At the G0W0@ωB97X-D3(BJ)//ωB97X-D3(BJ) level, gaseous Te(NH2)(OtBu) (name: amido(tert-butoxo)tellurium) shows a vertical ionization energy from occupied level 1 (counted from the HOMO, degenerate levels as one) of 7.9 eV.
At the ωB97M-V/SMD//B3LYP-D4 level, water-induced Si–Si bond scission in the Si(SiH3)F2-SiH3 cluster model of silicon in aqueous solution (no added explicit water, 1 mol L⁻¹ etchant, direct reaction path bypassing any adduct) (remark: this method missed its lab check) shows an electronic energy change on forming the reactant complex from the isolated reactants of -17.6 kJ/mol, an electronic energy of the transition state relative to the separated reactants (Si-O forms, Si-Si breaks and H transfer) of 112.9 kJ/mol and a relative electronic energy of the product complex (separated reactants set to zero) of -128.8 kJ/mol.